Compound & Symmetry & Case & Method & Remark & Result \\
\hline
CoNi$_{7}$Si$_{3}$Ge & No. 6 & +1.2% uniaxial strain along [001] & PBEsol & - & D(E) averaged from about 0.4 eV below to about 0.4 eV above E$_{F}$ 0.443 states/eV per atom; elastic strain energy 1.110 meV atom⁻¹; uniaxial normal stress (compression negative) 2.710 GPa \\
Sn3SiS8 & Pmmm & - & PBEsol & - & D(E) averaged from about 0.4 eV below to about 0.4 eV above E$_{F}$ 0.182 states/eV per atom \\
Li$_{2}$PdO$_{2}$ & No. 15 & - & PBE & - & D(E) averaged from about 0.4 eV below to about 0.4 eV above E$_{F}$ 0.504 states/eV per atom; relative energy E$_{rel}$ (reference: Immm ordering) 299.0 meV atom⁻¹ \\
HfTi7Si8 & Pmmm & - & PBEsol & - & D(E) averaged from about 0.4 eV below to about 0.4 eV above E$_{F}$ 0.589 states/eV per atom \\
NiAsSe & No. 198 & at 8 GPa & PBE & - & D(E) averaged from about 0.4 eV below to about 0.4 eV above E$_{F}$ 0.465 states/eV per atom \\
Ti$_{6}$VSiC$_{4}$ & No. 187 & - & PBEsol & - & D(E) averaged from about 0.4 eV below to about 0.4 eV above E$_{F}$ 0.518 states/eV per atom; spin polarization near the Fermi level 4.17 %; largest atomic spin magnetic moment 0.528 Bohr magnetons \\
PtPd & No. 227 & - & WC & doubtful & D(E) averaged from about 0.4 eV below to about 0.4 eV above E$_{F}$ 1.595 states/eV per atom \\
Ru$_{5}$Pt & No. 59 & +0.75% biaxial strain in the (001) plane & PBEsol & - & D(E) averaged from about 0.4 eV below to about 0.4 eV above E$_{F}$ 0.944 states/eV per atom; elastic strain energy 3.056 meV atom⁻¹; ⟨σ$_{∥}$⟩ (tension positive) 4.954 GPa \\
AuInSnO$_{4}$ & No. 26 & - & PBE+U & doubtful & D(E) averaged from about 0.4 eV below to about 0.4 eV above E$_{F}$ 0.069 states/eV per atom \\
ordered SnS$_{1.5}$Te$_{0.5}$ & No. 156 & - & rev-vdW-DF2 & - & D(E) averaged from about 0.4 eV below to about 0.4 eV above E$_{F}$ 0.265 states/eV per atom \\
Fe$_{7}$Pt$_{8}$Ni & No. 65 & - & PBE & - & D(E) averaged from about 0.4 eV below to about 0.4 eV above E$_{F}$ 0.814 states/eV per atom; spin polarization near the Fermi level -37.14 %; largest atomic spin magnetic moment 2.984 Bohr magnetons \\
TaVN$_{2}$ & No. 156 & -3% uniaxial strain along [0001] & LDA & - & D(E) averaged from about 0.4 eV below to about 0.4 eV above E$_{F}$ 0.554 states/eV per atom \\
ReW3S8 & #25 & -1.2% [001] uniaxial strain & GFN1-xTB (tight binding) & doubtful: it relaxed to a cell whose proportions differ from the given one's by over 8% & D(E) averaged from about 0.4 eV below to about 0.4 eV above E$_{F}$ 0.201 states/eV per atom; elastic strain energy 1.173 meV atom⁻¹; uniaxial normal stress (compression negative) -1.755 GPa \\
Pt$_{4}$CuAl$_{10}$ & No. 139 & +2.4% uniaxial strain along [110], other dimensions held & LDA & - & D(E) averaged from about 0.4 eV below to about 0.4 eV above E$_{F}$ 0.372 states/eV per atom \\
Nb5P6 & P63/mcm & +1.5% biaxial strain in the (0001) plane & LAK & - & D(E) averaged from about 0.4 eV below to about 0.4 eV above E$_{F}$ 0.422 states/eV per atom \\
Fe3NiB2 & Cmcm & +2% biaxial strain in the (001) plane, other dimensions held & PBEsol & - & D(E) averaged from about 0.4 eV below to about 0.4 eV above E$_{F}$ 0.798 states/eV per atom; spin polarization near the Fermi level -18.57 %; largest atomic spin magnetic moment 1.937 Bohr magnetons; elastic strain energy 12.70 meV atom⁻¹; ⟨σ$_{∥}$⟩ (tension positive) 11.29 GPa \\